Computed values

rev-vdW-DF2//r2SCAN+rVV10 gives 2,2,6,6-tetramethyl-3,5-heptanedione (enol) adsorbed on amorphous SiO2 with 4.1 F per nm² (coverage 0.69 per nm², intact) (remark: not checked against measurements; one small patch, and a learned potential made the glass; the surface is metastable, as it has a lower form) an adsorption energy (negative if bound) of -0.70 eV.
r2SCAN-D4//rev-vdW-DF2 gives solid Ta(C8H5F3NO)(OiPr)4 (C8H5F3NO has SMILES [O-]C(=Cc1ccccn1)C(F)(F)F) (molecular crystal, space group P21/c, 4 formula units per primitive cell, hypothetical packing copied from the Nb analogue) (remark: the same calculation in rev-vdW-DF2 missed its lab check on differences between like compounds) a static sublimation energy (no vibrations) of 126.4 kJ/mol, a sublimation enthalpy at 298 K (estimated as the static energy minus 2RT) of 121.4 kJ/mol and a D4 dispersion part of the static sublimation energy of 79.9 kJ/mol.
LAK gives HfGa [Pbcm] (r2SCAN structure, axes c < b < a) a ballistic conductance per area (across the (111) plane) of 0.295 ×10¹⁵ S/m².
hybrid DFT (HSE06) predicts that an O atom (bonded to 1 Ga at 1.87 Å, 1 Hf at 1.97 Å and 1 Zn at 2.01 Å; bonded to the added Hf; 1.4 Å into the amorphous InGa3Zn2O8 from the interface) at Hf on Ga's site with added H (charge +2; 2.5 Å into the amorphous InGa3Zn2O8 from the interface) in a stack of bilayer of a-Al2O3 on top of a-InGa3Zn2O8 (remark: one small model of the interface; includes a wider rearrangement of the stack) has an intrinsic-atomic-orbital (IAO) charge of O (ground state) of -0.87 e.
r2SCAN+rVV10 predicts that a shorted capacitor of tetragonal (P4mm) BaTiO3 (001) between Cr(001) electrodes (16 cation planes thick, ending in TiO2 below and BaO above, bcc Cr strained to fit the film, single domain, polarized away from the top interface, at the interface that the polarization points away from) (remark: not checked against measurements; an interface reacted) has an areal density of contacts from the film's O to the electrode's Cr of 6.4 per nm², a shortest length of contacts from the film's O to the electrode's Cr of 1.75 Å, a mean length of contacts from the film's O to the electrode's Cr of 1.75 Å, an areal density of contacts from the film's Ba to the electrode's Cr of 31.8 per nm², a shortest length of contacts from the film's Ba to the electrode's Cr of 2.76 Å and a mean length of contacts from the film's Ba to the electrode's Cr of 3.49 Å.
r2SCAN+rVV10 gives a surface N atom (bonded to 2 H and Si, and to Al of the adsorbate; donating an H bond to N; level with the adsorbate-free surface's top heavy atom; one of 2 alike) beside the adsorbed product of the step N-AlEt2* + NH3 → N-AlEt(NH2)* + C2H6 (earlier: AlEt3 monomer binds at N-H and loses Et as C2H6) on β-Si3N4(0001) with 6.0 NH2 and 6.0 NH per nm² (coverage 0.67 per nm²) (remark: the product may have lower forms) a bond length N-H of 1.02 Å, a bond length N-Si of 1.78 Å, a bond length N-Al (to the adsorbate) of 2.23 Å and a hydrogen-bond length from H to its acceptor (donated to N) of 2.18 Å.
hybrid DFT (HSE06) gives vacancy-assisted diffusion of substitutional As on Si sites in 4H-SiC [P6_3mc, hexagonal] (path: the lowest for long-range travel, charge +1) (remark: a change of spin could lower the barrier; not checked against measurements) a migration barrier of 6.33 eV.
ωB97M-V//ωB97X-D3(BJ) predicts that the reaction ZrClBr(g) + e⁻ → ZrCl(g) + Br⁻(g) (remark: not checked against measurements; a ground state's spin is unsure) has a thermochemical threshold energy at 0 K of 1.39 eV.
LAK on r2SCAN geometries predicts that an H atom (neighbours Ga at 1.70 Å (which has 3 O), Ga at 1.76 Å (3 O); nearest O at 2.60 and 2.73 Å) at an O vacancy holding one H (charge +1; as H on metal; the missing O was bonded to 2 Ga and 1 Zn; nearest metals Ga at 1.8 Å, Ga at 2.1 Å, Ga at 3.2 Å, Zn at 3.4 Å and Zn at 3.4 Å) in amorphous In-Ga-Zn oxide (In:Ga:Zn = 1:1:2) (remark: such values missed their lab check, which had only other elements; a learned potential made the glass; includes a lasting rearrangement of the glass) has a quadrupole coupling C_Q of ²H of 0.076 MHz and a field-gradient asymmetry η of 0.25.
DFT (r2SCAN) gives polar o-Hf0.5Zr0.5O2 with 6.25% of the cations replaced by Y and 1.56% of the O sites left vacant as compensation ((111) film at +2% biaxial strain, one quasi-random Hf15Zr15Y2O63 cell) (remark: not checked against measurements) a lattice constant a of 5.319 Å, a lattice constant b of 5.111 Å and a lattice constant c of 5.139 Å.
ωB97X-D3(BJ) gives gaseous As(NH2)2⁺ (singlet, cation of: diamidoarsenic) a Hirshfeld charge on the As atom of 0.66 e and a Hirshfeld charge on each amido ligand of 0.17 e.
r2SCAN+rVV10 predicts that a coherent, periodic (110) multilayer of perovskite-phase SrTiO3 and LaAlO3 (1 and 1 cation planes in turn, stress-free, space group Pmma) (remark: not checked against measurements) has a mean bond length of Ti of 1.938 Å, a shortest bond of Ti of 1.935 Å, an effective coordination number of Ti of 6, a largest displacement of Ti from its ideal site of 0.00 Å and a largest displacement of O from its ideal site of 0.22 Å.
ωB97X-D3(BJ) gives gaseous NbF2 (name: niobium difluoride) a Hirshfeld charge on the Nb atom of 0.59 e, a Hirshfeld charge on each F atom of -0.29 e, a Hirshfeld spin population on the Nb atom of 2.97 and a Hirshfeld spin population on each F atom of 0.02.
harmonic transition-state theory on RPBE//rev-vdW-DF2 gives the reaction SiH3Cl* → SiH2Cl* + H* on Si-terminated Mo5Si3(110) (remark: the barrier may be too low, as DFT didn't follow the whole path; it probably has a faster way to split) a log10 of the forward rate constant in s⁻¹ (200 °C) of 12.7, a log10 of the forward rate constant in s⁻¹ (300 °C) of 12.7, a log10 of the forward rate constant in s⁻¹ (400 °C) of 12.7, a log10 of the backward rate constant in s⁻¹ (300 °C, per site at unit coverages) of 6.5 and a log10 of the reaction probability per collision from the gas (300 °C) of 0.0.
a collision-limit estimate on ωB97M-V//PBE0-D3(BJ) gives the gas-phase reaction TeH(SiMe3) → TeH + SiMe3 (remark: not checked against measurements; spin-orbit coupling is treated only roughly) a log10 of an upper bound on the high-pressure rate constant in s⁻¹ (200 °C) of -14.2, a log10 of an upper bound on the high-pressure rate constant in s⁻¹ (300 °C) of -8.8 and a log10 of an upper bound on the high-pressure rate constant in s⁻¹ (400 °C) of -5.0.
r2SCAN with HSE06 band edges predicts that N at the O position in MgO (in the growth that favours it most, with chemical potentials relative to the elements of -1.03 eV for N and -5.1 eV for O) (remark: not checked against measurements) has a formation energy with Fermi level at valence band top (charge +2) of 0.38 eV, a formation energy with Fermi level at valence band top (charge +1) of 0.75 eV, a formation energy with Fermi level at valence band top (charge 0) of 1.99 eV, a formation energy with Fermi level at valence band top (charge -1) of 4.62 eV and a formation energy with Fermi level in mid gap of 1.35 eV.
binary-encounter-Bethe (BEB) theory on Hartree-Fock orbitals with an ωB97M-V threshold gives gaseous Hf(NMe2)3(NEtMe) (name: tris(dimethylamido)(ethylmethylamido)hafnium) (remark: not checked against measurements; Hartree-Fock's electronic state may differ from DFT's) a total electron-impact ionization cross section at 50 eV of 35.9 Å², a total electron-impact ionization cross section at 70 eV of 38.2 Å², a total electron-impact ionization cross section at 100 eV of 37.4 Å², a total electron-impact ionization cross section at 200 eV of 29.8 Å², a total electron-impact ionization cross section at 500 eV of 17.5 Å² and a total electron-impact ionization cross section at 1000 eV of 10.6 Å².
DFT (LDA) predicts that La-doped wurtzite AlN with La on 16.7% of cation sites ((0001) film at +2% biaxial strain, one quasi-random Al40La8N48 cell, uniform polarization reversal through the layered hexagonal structure) (remark: not checked against measurements) has a switching barrier of 327.1 meV per formula unit, an energy of the reversed state relative to the start, with the dopants left in place of 10.0 meV per formula unit and a spontaneous polarization (half the charge switched along c) of 113.8 μC/cm².
DD-PBE0 on HSE06 geometries gives N on O's site next to interstitial H in monoclinic ZrO2 [P21/c] (charge -1, spin 1/2, on the O site with 3 Zr at a mean 2.09 Å, about C1 symmetry, nucleus: Zr with 7 O at 2.09 to 2.27 Å, 3.3 Å from the atom with the most spin) (remark: hardly checked against measurements for such a metal; this charge is never the stable one; much of the isotropic part may be the PAW potential's error; the isotropic part is numerically unsure by about 3 MHz; the orbital term is left out, and may be large; the isotropic part lacks core polarization) an isotropic ⁹¹Zr hyperfine coupling a of 34.0 MHz.
r2SCAN molecular dynamics gives a recoiling Al atom in AlN [P63mc] (wurtzite structure, bonded to 4 N, 192-atom cell at 0 K, kicked about 3° off [11-20], 33° from pointing at a bonded neighbour, on a line that passes 0.2 Å from the Al atom 3.1 Å ahead, one trajectory after a recoil of 61.6 eV) a distance of the struck atom from its site (at 3.22 fs) of 0.66 Å, a distance of the struck atom from its site (at 4.87 fs) of 0.98 Å, a distance of the struck atom from its site (at 7.24 fs) of 1.38 Å, a distance of the struck atom from its site (at 10.62 fs) of 1.85 Å, a distance of the struck atom from its site (at 16.82 fs) of 2.37 Å and a distance of the struck atom from its site (at 24.48 fs) of 2.68 Å.
r2SCAN+rVV10 gives the reaction Si-C + NH3 → Si-NH2 + H-C of one molecule with one Si-C bond in amorphous Si46N32C26H28 (SiCN:H, [H] = 21 at.%) (at one 1.96 Å bond picked for a low transition state, with the attacked Si bonded to 1 H and 3 C, and the leaving C to 4 Si at angles of 87°, 99° and 117° to the bond, at the transition state) (remark: the glass is a bond-switching model; other bonds change too; the highest of 2 saddles) a distance from the attacked Si to the leaving C of 2.43 Å, a distance from the attacked Si to the molecule's N of 1.91 Å, a distance from the molecule's N to the transferred H of 1.03 Å and a distance from the leaving C to the transferred H of 3.03 Å.
HSE06 on r2SCAN+rVV10 geometries predicts that polar orthorhombic (Pca21) HfO2 with Ce on 6.25% of the cation sites (clamped to the polar phase's (001) plane at -2% biaxial strain, in its own lowest orientation, one quasi-random Hf30Ce2O64 cell) (remark: not checked against measurements) has an energy relative to the polar Pca21 film of -33.1 meV per formula unit.
DFT (r2SCAN) gives a Zn atom (bonded to 4 O; 2.59 Å from the defect) at interstitial H (charge -1; as H on metal; nearest metals In at 1.9 Å, In at 2.3 Å, Zn at 2.6 Å, Zn at 2.9 Å and In at 3.2 Å) in amorphous ternary oxide containing indium and zinc in a mole ratio of 5 to 1 (remark: such values missed their lab check; a learned potential made the glass; usually not the lowest form at this charge) a quadrupole coupling C_Q of ⁶⁷Zn of 27.5 MHz and a field-gradient asymmetry η of 0.89.
ωB97X-D3(BJ) gives gaseous Al(NH3) (name: amminealuminium) (remark: a structure keeps a stray imaginary mode) a zero-point energy of 0.971 eV and a highest harmonic wavenumber of 3616 cm-1.
PBE0-D3(BJ) gives the gas-phase reaction Al(N(CH3)2)2(acac) → Al(CH3C(O)CHC(CH2)O)(N(CH3)2) + HN(CH3)2 (acac: acetylacetonate) (remark: not checked against measurements) a reaction enthalpy at 298 K of 183.4 kJ/mol and a reaction entropy at 298 K and 1 bar of 163 J/(mol K).
ωB97X-D3(BJ) predicts that gaseous XeF4 (name: xenon tetrafluoride) has a Xe-F distance (center to ligand) of 1.934 Å, a smallest F-Xe-F angle of 90 degrees and a largest F-Xe-F angle of 180 degrees.
DFT (r2SCAN) gives orthorhombic Pca2_1 Hf0.5Zr0.5O2 doped with Ge on 3.12% of the cation sites, with uncompensated vacancies on 3.12% of the O sites (stress-free, one quasi-random Zr16Hf15GeO62 cell, uniform polarization reversal through the tetragonal structure) (remark: the same calculation in r2SCAN+rVV10 missed its lab check; real films switch at far lower fields) an intrinsic coercive field from the path's steepest slope (forward) of 10.7 MV/cm and an intrinsic coercive field from the path's steepest slope (backward) of 8.2 MV/cm.
r2SCAN+rVV10//rev-vdW-DF2 gives H2 adsorbed on Mo(110) precovered with 10.7 O per nm² (1.12 nm² cell) (remark: the same calculation in rev-vdW-DF2 missed its lab check on clean surfaces; the layer has a lower arrangement that the search missed) an adsorption energy (negative if bound) of -0.36 eV.
ωB97X-D3(BJ) gives gaseous Co(MeCp)2 (name: bis(methylcyclopentadienyl)cobalt) a zero-point energy of 6.113 eV.
r2SCAN+rVV10//rev-vdW-DF2 gives the reaction TiBr4(g) + 10/3 SiH3CH3(g) → TiSi2(s) + 4/3 SiBr3CH3(g) + 4 H2(g) + 2 CH4(g) (remark: this method missed its lab check, putting depositions too far uphill) an electronic reaction energy of -0.86 eV, a reaction free energy with each gas at 1 bar (200 °C) of -2.14 eV, a reaction free energy with each gas at 1 bar (300 °C) of -2.39 eV and a reaction free energy with each gas at 1 bar (400 °C) of -2.66 eV.
HSE06-D3(BJ)//r2SCAN+rVV10 predicts that the etch step (*Si)2(*SiH)SiF + HF(g) + HF(g) → (*Si)2SiF2 + *SiH2 + HF(g) (HF breaking the Si-Si dimer bond, with a second HF as the proton's relay) on Si(100)(2×1)-H, one H atop each dimer atom (1.18 nm² cell) (remark: not checked against measurements) has a co-adsorption energy of both molecules before reaction (negative if bound) of -0.63 eV and a reaction energy (from the separated reactants to the separated products, at the best site found) of -1.38 eV.
r2SCAN-D4//ωB97X-D3(BJ) predicts that the gas-phase reaction MoOF4 + HOSiH2OSiH2OH → MoO(OSiH2OSiH2OH)F3 + HF (second reactant: a molecular model of a pair of neighbouring silanols; surface modeled: silica) (remark: not checked against measurements; a proton relay through the neighboring OH wasn't searched, and can be far lower) has an activation enthalpy at 298 K (from separated reactants, singlet path) of -7.5 kJ/mol.